{"formula": "intermetallic MnCoPd2Ni8", "sg": "P-1, no. 2", "case": "(001)-plane biaxial strain: +2.4%", "xc": "HSE12s", "magnetization M [μB per atom]": 1.25}
{"formula": "WHfCN", "sg": "P3m1, no. 156", "xc": "HSE", "D(E) averaged from about 0.2 eV below to about 0.2 eV above EF [states/eV per atom]": 0.209}
{"formula": "rubidium vanadium chloride (RbVCl6)", "sg": "C2/m, no. 12", "xc": "PET-OMat-S (machine-learned potential)", "remark": "doubtful: it relaxed to a cell whose proportions differ from the given one's by over 8%", "enthalpy of formation [eV per atom]": -1.44}
{"formula": "RuNiAl", "sg": "P3m1", "xc": "PET-OMat-S (machine-learned potential)", "V/N [A^3/atom]": 13.3}